Calculated properties

Formula & Symmetry & Theory & Mean density of states in a window of roughly ±0.2 eV centred on E_F [states/eV per atom] \\
\hline
Ti4VIr3 & I4/mmm & OFR2 & 0.478 \\